{"compound": "ZrPdZn", "space_group": "Cmcm", "method": "r²SCAN", "unscreened intraband plasma energy [eV]": 4.05, "minimum unscreened plasma energy over polarizations [eV]": 3.85, "first (lowest) plasmon energy [eV]": 13.96, "localized surface plasmon resonance quality factor −ε_1/ε_2 at 633 nm": 0.18, "solar absorptance α_s (opaque) [%]": 43, "visible light transmission (VLT) through a 10 nm film [%]": 30}
{"compound": "PtSi₂", "space_group": "#64", "method": "r²SCAN", "unscreened intraband plasma energy [eV]": 4.38, "minimum unscreened plasma energy over polarizations [eV]": 3.44, "first (lowest) plasmon energy [eV]": 20.92, "solar absorptance α_s (opaque) [%]": 48, "visible light transmission (VLT) through a 10 nm film [%]": 30, "width of the hyperbolic region [eV]": 0.00}
{"compound": "Mg3PdZn", "space_group": "C2/m", "method": "r²SCAN", "unscreened intraband plasma energy [eV]": 6.79, "minimum unscreened plasma energy over polarizations [eV]": 6.49, "first (lowest) plasmon energy [eV]": 11.76, "localized surface plasmon resonance quality factor −ε_1/ε_2 at 633 nm": 0.98, "solar absorptance α_s (opaque) [%]": 23, "visible light transmission (VLT) through a 10 nm film [%]": 21}
{"compound": "Li₂AgAl", "space_group": "#216", "method": "r²SCAN", "unscreened intraband plasma energy [eV]": 7.79, "first (lowest) plasmon energy [eV]": 2.99, "transparency window width above the plasmon energy [eV]": 0.00, "localized surface plasmon resonance quality factor −ε_1/ε_2 at 633 nm": 6.3, "solar absorptance α_s (opaque) [%]": 15, "visible light transmission (VLT) through a 10 nm film [%]": 66}
{"compound": "ordered Hf₀.₂₅Zr₀.₇₅P", "space_group": "#221", "method": "r²SCAN", "unscreened intraband plasma energy [eV]": 6.69, "first (lowest) plasmon energy [eV]": 19.05, "localized surface plasmon resonance quality factor −ε_1/ε_2 at 633 nm": 0.12, "solar absorptance α_s (opaque) [%]": 39, "visible light transmission (VLT) through a 10 nm film [%]": 45, "⟨ε_2^inter⟩ (800–2500 nm)": 14}
{"compound": "Sr₂Pd₆AuSb", "space_group": "#12", "method": "r²SCAN", "unscreened intraband plasma energy [eV]": 3.20, "minimum unscreened plasma energy over polarizations [eV]": 2.72, "first (lowest) plasmon energy [eV]": 8.84, "localized surface plasmon resonance quality factor −ε_1/ε_2 at 633 nm": 0.11, "solar absorptance α_s (opaque) [%]": 44, "visible light transmission (VLT) through a 10 nm film [%]": 26}
{"compound": "La₂Au₃ZnSi₄", "space_group": "#115", "method": "r²SCAN", "unscreened intraband plasma energy [eV]": 3.81, "minimum unscreened plasma energy over polarizations [eV]": 2.74, "first (lowest) plasmon energy [eV]": 13.55, "solar absorptance α_s (opaque) [%]": 43, "visible light transmission (VLT) through a 10 nm film [%]": 22, "width of the hyperbolic region [eV]": 0.00}
{"compound": "CaNiPd", "space_group": "#74", "method": "r²SCAN", "unscreened intraband plasma energy [eV]": 3.46, "minimum unscreened plasma energy over polarizations [eV]": 3.32, "first (lowest) plasmon energy [eV]": 8.66, "localized surface plasmon resonance quality factor −ε_1/ε_2 at 633 nm": 0.39, "solar absorptance α_s (opaque) [%]": 40, "visible light transmission (VLT) through a 10 nm film [%]": 30}
{"compound": "Pt6Cu5In", "space_group": "P2/m", "method": "r²SCAN", "unscreened intraband plasma energy [eV]": 6.12, "minimum unscreened plasma energy over polarizations [eV]": 5.88, "localized surface plasmon resonance quality factor −ε_1/ε_2 at 633 nm": 0.43, "solar absorptance α_s (opaque) [%]": 33, "visible light transmission (VLT) through a 10 nm film [%]": 27, "width of the hyperbolic region [eV]": 0.00}
{"compound": "NiRu₂Al₃", "space_group": "#65", "method": "r²SCAN", "unscreened intraband plasma energy [eV]": 5.00, "minimum unscreened plasma energy over polarizations [eV]": 4.15, "localized surface plasmon resonance quality factor −ε_1/ε_2 at 633 nm": 0.08, "solar absorptance α_s (opaque) [%]": 45, "visible light transmission (VLT) through a 10 nm film [%]": 33, "⟨ε_2^inter⟩ (800–2500 nm)": 21}
{"compound": "Co₅PtS₈", "space_group": "#216", "method": "r²SCAN", "unscreened intraband plasma energy [eV]": 1.59, "first (lowest) plasmon energy [eV]": 23.13, "solar absorptance α_s (opaque) [%]": 53, "visible light transmission (VLT) through a 10 nm film [%]": 30, "⟨ε_2^inter⟩ (800–2500 nm)": 26}
{"compound": "Sc₂TiP₃", "space_group": "#12", "method": "r²SCAN", "unscreened intraband plasma energy [eV]": 3.87, "minimum unscreened plasma energy over polarizations [eV]": 3.79, "first (lowest) plasmon energy [eV]": 18.37, "solar absorptance α_s (opaque) [%]": 54, "visible light transmission (VLT) through a 10 nm film [%]": 31, "width of the hyperbolic region [eV]": 0.00}
{"compound": "BaPt₂Si₂", "space_group": "#70", "method": "r²SCAN", "unscreened intraband plasma energy [eV]": 3.81, "minimum unscreened plasma energy over polarizations [eV]": 3.28, "first (lowest) plasmon energy [eV]": 12.27, "localized surface plasmon resonance quality factor −ε_1/ε_2 at 633 nm": 0.42, "solar absorptance α_s (opaque) [%]": 40, "visible light transmission (VLT) through a 10 nm film [%]": 39}
{"compound": "NiZnSn", "space_group": "#129", "method": "r²SCAN", "unscreened intraband plasma energy [eV]": 6.29, "minimum unscreened plasma energy over polarizations [eV]": 6.21, "first (lowest) plasmon energy [eV]": 14.16, "solar absorptance α_s (opaque) [%]": 39, "visible light transmission (VLT) through a 10 nm film [%]": 31, "width of the hyperbolic region [eV]": 0.00}
{"compound": "Hf6RuBi2", "space_group": "P-62m", "method": "r²SCAN", "unscreened intraband plasma energy [eV]": 3.25, "minimum unscreened plasma energy over polarizations [eV]": 1.81, "first (lowest) plasmon energy [eV]": 18.01, "solar absorptance α_s (opaque) [%]": 45, "visible light transmission (VLT) through a 10 nm film [%]": 22, "width of the hyperbolic region [eV]": 0.00}
{"compound": "Ni₂Be₄Si", "space_group": "#186", "method": "r²SCAN", "unscreened intraband plasma energy [eV]": 2.44, "minimum unscreened plasma energy over polarizations [eV]": 2.34, "first (lowest) plasmon energy [eV]": 21.30, "solar absorptance α_s (opaque) [%]": 44, "visible light transmission (VLT) through a 10 nm film [%]": 17, "width of the hyperbolic region [eV]": 0.00}